First-principles data

Within HSE06, thorium nitride iodide (ThNI) (#129) is found to have an ε_inf of 5.52, a refractive index of 2.35, a Δn of 0.247, a below-gap reflectance of 0.162 and an electronic dipole polarizability of 11.2 Å³ per formula unit.
LaAlTe₂ (#6) was studied in HSE06, where its ε_inf equals 14.9, its refractive index equals 3.86, its Δn equals 0.825, its below-gap reflectance equals 0.346 and its electronic dipole polarizability equals 23.0 Å³ per formula unit.
Mn₆O₇F₅ (#8) was studied in HSE06, where its ε_inf equals 4.53, its refractive index equals 2.13, its Δn equals 0.550, its below-gap reflectance equals 0.130 and its electronic dipole polarizability equals 25.5 Å³ per formula unit.
AuCrF₆ (#148) was studied in r²SCAN+U and HSE06, where its ε_inf equals 4.18, its ε_ionic equals 3.00, its refractive index equals 2.04, its Δn equals 0.105, its below-gap reflectance equals 0.118 and its electronic dipole polarizability equals 12.3 Å³ per formula unit.